Computed values

PBE+D3 gives ordered AlSe₀.₅S₀.₅ (R3m, #160) (remark: without LO-TO splitting) a maximum zone-center phonon frequency (no LO-TO splitting) of 477 1/cm.
rev-vdW-DF2 gives ordered Sn₀.₅Ge₂.₅C (P3m1, #156) a formation energy from the elements of 1.05 eV per atom.
r2SCAN predicts that beta-Si₃N₄ (P6₃/m, #176) has a calculated E_gap of 4.97 eV. In the lab, Si3N4 (amorphous) shows a band gap of 5.0 eV (approximate value).
PBEsol gives Hf3CN2 (P2/m) (+3% biaxial strain in the (100) plane) a volume of 12.1 A^3/atom.
PBE gives ZrAl₂Sn (Pmm2, #25) (uniaxial strain ∥ [100]: +2%, transverse dimensions constant) an electronic density of states near the Fermi level (within about 0.2 eV) of 0.438 states/eV per atom, a strain energy per atom of 3.771 meV per atom and a uniaxial tensile stress (negative in compression) of 2.817 GPa.
PBE predicts that quartz (SiO₂) (P3₂21, #154) (pressure: 1.5 GPa) (remark: doubtful) has a hole eff. mass (directional harmonic avg.) of 3.309 m_e.
r2SCAN+rVV10 predicts that Cu3Au-type MnPt₃ has a magnetization M of 1.16 Bohr magnetons per atom. As measured, it has a saturation moment per atom of 1.03 μB (Cu3Au type, 77 K).
r2SCAN predicts that RuCo₂Cu (Cm, #8) has a magnetization M of 1.13 Bohr magnetons per atom.
PBE0@PBE predicts that Mg2PI (R3m) (on the lattice of Mg2PBr) has a calculated min. direct gap of 2.891 eV.
MACE-MPA-0 (machine-learned potential) gives ordered Cd₀.₂₅Mg₀.₇₅O (P3m1, #156) an elastic tensor component C44 of 32.03 GPa.
PBEsol predicts that PbBi (P-6m2) has a lattice constant a of 3.411 angstrom, a cell length c of 5.956 angstrom, a crystal density of 11.52 g/cc and an average nearest-neighbor distance ⟨d_NN⟩ of 3.411 angstrom.
PBEsol gives CaTi₂SnO₆ (P4/mmm, #123) a calculated min. direct gap of 0.997 eV.
PET-OMat-S (machine-learned potential) predicts that Mg₃HgS₂Se₂ (Pmm2, #25) has a lowest optical-branch frequency at the BZ center (negative for an imaginary mode) of 35.95 1/cm.
LDA predicts that rock salt ScN has an electronic density of states near the Fermi level (within about 0.2 eV) of 0.036 states/eV per atom.
PBEsol predicts that Al (Fm3̄m, #225) (pressure: 16 GPa) has an electronic density of states near the Fermi level (within about 0.2 eV) of 0.342 states/eV per atom and an average Fermi velocity of 14.76 10⁵ m/s.
PBE gives ordered Hf₀.₂₅Zr₀.₇₅S₂ (I4̄2m, #121) (pressure: 1.5 GPa) an electron effective mass of 0.26 m_e.
PBE predicts that 2H delafossite CuGaO₂ (biaxially strained by +0.8% in the (0001) plane) has a lowest optical-branch frequency at the BZ center (negative for an imaginary mode) of 50.53 1/cm.
HSE06 predicts that MnNiF4 (Cmmm) has a maximum spin magnetic moment on a single atom of 4.619 Bohr magnetons.
PBE+D3(BJ) predicts that HfZrSe₂Te₂ (Pm, #6) has a formation energy from the elements of -1.09 eV per atom.
optB88-vdW predicts that ReNi2Zn (Pmmm) has a transverse wave speed c_T in a polycrystalline solid of 2.413 km/s and a Debye temperature from elastic constants of 348.5 K.
LDA predicts that HfZr₂S₆ (P3̄m1, #164) (under biaxial strain of -3.6% in the (101̄0) plane, other dimensions fixed) has a strain energy per atom of 39.76 meV per atom and a mean in-plane stress (negative in compression) of -10.49 GPa.
optB86b-vdW gives HfPt₂Se₆ (C2/m, #12) (remark: doubtful: it includes the strain energy of another functional's geometry) a formation energy from the elements of -0.65 eV per atom.
GFN1-xTB (tight binding) gives CSi₉ (I4̄, #82) an incompressibility of 104 GPa.
PET-MAD-S 1.6 (machine-learned potential) predicts that CaMgBiF (P4/nmm, #129) has a formation energy from the elements of -1.95 eV per atom.
SevenNet-0 (machine-learned potential) predicts that YGaN₂ (P4/mmm, #123) has a formation energy from the elements of -0.82 eV per atom.
PET-OMat-S (machine-learned potential) predicts that Ti₃V₃Tl₂C₂ (P4̄m2, #115) has an isotropic shear modulus μ (Hill approximation) of 53.76 GPa, a Hill Young's modulus E_H of 144.1 GPa, an elastic tensor component C11 of 236.3 GPa, an elastic tensor component C12 of 103.5 GPa, an elastic tensor component C13 of 107.4 GPa and an elastic tensor component C33 of 244.7 GPa.
WC predicts that HgCr₂S₄ (Fd3̄m, #227) (uniaxially strained by -3% along [110]) has an electronic density of states near the Fermi level (within about 0.4 eV) of 0.229 states/eV per atom, a DOS spin polarization near E_F of 86.02 % and a maximum spin magnetic moment on a single atom of 2.688 Bohr magnetons. When unstrained HgCr2S4 (Fd-3m) is measured, the ordered moment is 2.71 μB (for Cr, 4.2 K).
r2SCAN predicts that ordered Hf₀.₅Zr₀.₅C (Fd3̄m, #227) (remark: doubtful: it includes the strain energy of another functional's geometry) has a formation energy from the elements of -1.12 eV per atom.
PET-OMAD-S (machine-learned potential) predicts that LiIr (P6̄m2, #187) has a formation energy from the elements of -0.18 eV per atom.
PBE gives Lu₂FeC₄ (Ibam, #72) a maximum spin magnetic moment on a single atom of 0.000 Bohr magnetons.
PW91 gives a 2D sheet of HfSSe (remark: doubtful) an ionization potential (IP) of 5.74 eV.
PBEsol+D3(BJ) gives a 2D sheet of CuI (+3% in-plane uniaxial strain perpendicular to the shortest lattice vector, other dimensions fixed) an EA of 2.58 eV.